Crystal  Space group  Theory  Remark  Energy relative to the P4/mnc phase [meV per atom]
K2GeBr6  Fm-3m  LAK  doubtful: it includes the strain energy of another functional's geometry  6.97